Task: estimate the DFT (r2SCAN) result for orthorhombic MgZr2O5 in No. 63.
Answer: formation energy -3.51 eV/atom

Task: estimate the DFT (PBEsol) result for orthorhombic LiCuZn4 in No. 38.
Answer: shear modulus 43 GPa and Young's modulus 112 GPa

Q: What does DFT (r2SCAN) give for orthorhombic Tl2Mg13Cd4Te18 in No. 25?
A: The formation energy is -0.86 eV/atom.

Task: estimate the DFT (r2SCAN) result for orthorhombic NbMo2Ga2B4 in No. 71.
Answer: formation energy -0.48 eV/atom

Q: What does r²SCAN+rVV10 give for rhombohedral KBa7Sb3Te3 in No. 146?
A: The shear modulus is 18 GPa and the Young's modulus is 45 GPa.

Q: What does r²SCAN+rVV10 give for CaPb2S3 in Immm?
A: The volume is 25.2 Å³/atom.

Task: estimate the DFT (r2SCAN) result for tetragonal Y2BiN in No. 129.
Answer: bulk modulus 76 GPa

Task: estimate the r²SCAN+rVV10 result for cubic CdRh2Se4 in No. 227.
Answer: formation energy -0.57 eV/atom

Task: estimate the r²SCAN+rVV10 result for tetragonal WZn3As4 in No. 121.
Answer: density 6.29 g/cm³, cohesive energy 3.16 eV/atom and states at Fermi level 0.133 per eV per atom

Task: estimate the HSE06 with spin-orbit coupling where it matters, at 300 K result for ilmenite-type CaSnO3.
Answer: density-of-states mass of the electrons in HSE06 0.38 mₑ

Q: What does r²SCAN+rVV10 give for cubic CrSe2 in No. 227?
A: The volume is 20.7 Å³/atom.

Task: estimate the hybrid DFT (HSE06) result for orthorhombic SrPtO3 in No. 62.
Answer: theoretical least direct gap 1.73 eV and theoretical band gap with spin-orbit coupling 1.58 eV

Task: estimate the DFT (r2SCAN) result for tetragonal KAg2Se2 in No. 139.
Answer: formation energy -0.53 eV/atom

Q: What does DFT (r2SCAN) give for the (10-17) surface plane of rhombohedral DyBO3 in No. 167?
A: The surface energy is 1.12 J/m2.

Q: What does r²SCAN+rVV10 give for Y2Mg2Si2Te in R3m?
A: The formation energy is -0.71 eV/atom.

Q: What does r²SCAN+rVV10 give for MgHgIn4Se8 in Pm?
A: The bulk modulus is 38 GPa.